First-principles data

According to hybrid DFT (HSE06), an O vacancy with added F near the interface of Al2O3 on GaN(0001) (1.1 Å into the amorphous Al2O3 from interface 1, the Ga face, (0001), of GaN against Al2O3) (remark: one site in one model; shallow levels aren't counted; includes a wider rearrangement of the stack) has a stable charge from the valence band maximum to the conduction band minimum of GaN of 1 e.
According to DFT (r2SCAN), an N vacancy with added 2 F near the interface of Si3N4 on the polar faces of GaN (1.2 Å into the amorphous Si3N4 from interface 1, the Ga face, (0001), of GaN against Si3N4) (remark: one site in one model; shallow levels aren't counted) has a stable charge from the valence band maximum to the conduction band minimum of GaN of 1 e.
At the DFT (r2SCAN) level, interstitial H near the interface of HfO2 on GaN(0001) (1.1 Å into the amorphous HfO2 from interface 1, the Ga face, (0001), of GaN against HfO2, bonded to 1 O at charge +1, bonded to 1 Ga + 1 Hf at charge -1) (remark: one site in one model; shallow levels aren't counted) shows a stable charge from the valence band maximum to the conduction band minimum of GaN of 1 e.